Simulation summary

| Compound | Symmetry | Theory | Absorption threshold for vertical transitions at α = 1 μm⁻¹ [eV] | Calculated energy difference ΔE (absorption onset minus band gap) [eV] | Absorption threshold for vertical transitions at α = 10 μm⁻¹ [eV] | Direct contribution to the absorption coefficient at 589 nm [per μm] | Ideal solar cell efficiency for a 0.5 μm thick absorber with direct absorption only [%] |
|---|---|---|---|---|---|---|---|
| C12H17NO4 | C2/c | r²SCAN+rVV10 shifted to the HSE06 gap | 4.91 | 0.04 | 5.33 | 0.00 | 0.0 |
| tetragonal Fr₂PbF₄ | I4/mmm | r²SCAN shifted to the HSE06 gap | 4.56 | 0.10 | 4.94 | 0.00 | 0.0 |
| tetragonal Rb₃Ca₂I₂Cl₅ | I4/mmm | r²SCAN shifted to the HSE06 gap + SOC | 5.14 | 0.17 | 5.76 | 0.00 | 0.0 |
| CaHgO2 | R-3m | r²SCAN shifted to the HSE06 gap | 4.44 | 0.60 | 4.59 | 0.00 | 0.0 |
| rhombohedral Y₆TeO₁₂ | R3̄ | r²SCAN shifted to the HSE06 gap | 4.93 | 0.17 | 6.07 | 0.00 | 0.0 |
| monoclinic Rb₃Sr₂UO₆ | C2/m | r²SCAN+U shifted to the HSE06 gap | 4.01 | 0.35 | 5.55 | 0.00 | 0.1 |
| orthorhombic Lu₃AlO₆ | Cmc2₁ | r²SCAN shifted to the HSE06 gap | 6.27 | 0.48 | 6.77 | 0.00 | 0.0 |
| tetragonal ordered Sr₀.₅Ca₀.₅Se | P4/nmm | r²SCAN+rVV10 shifted to the HSE06 gap | 3.70 | 0.70 | 3.86 | 0.00 | 0.7 |